DFT results

According to r2SCAN, Rb₂CdGeTe₄ (space group No. 121) has a hole mass (harmonic mean over directions) of 0.781 m_e.
According to r2SCAN, Sc₅YGaN₇ (space group No. 160) has a hole mass (harmonic mean over directions) of 0.584 m_e.
At the r2SCAN level, Na₂ZnSiS₄ (space group No. 7) shows a hole mass (harmonic mean over directions) of 1.517 m_e.
At the r2SCAN level, CsBiTe₂ (space group No. 160) (remark: doubtful) shows a hole mass (harmonic mean over directions) of 1.860 m_e.
According to PBEsol+D3(BJ), Mg₂SiO₄ (dimagnesium silicate) (space group No. 164) has a hole mass (harmonic mean over directions) of 3.402 m_e.
According to r2SCAN+D3(BJ), C₁₀H₂₂Cl₄Se₂Sn (space group No. 15) (at 1 GPa) (remark: doubtful) has a hole mass (harmonic mean over directions) of 5.630 m_e.
According to LDA, C₁₀H₈P₃O₆V (space group No. 5) (remark: doubtful) has a hole mass (harmonic mean over directions) of 3.963 m_e.
According to optB88-vdW, In₄Al₂P₃As₃ (space group No. 156) has a hole mass (harmonic mean over directions) of 0.111 m_e.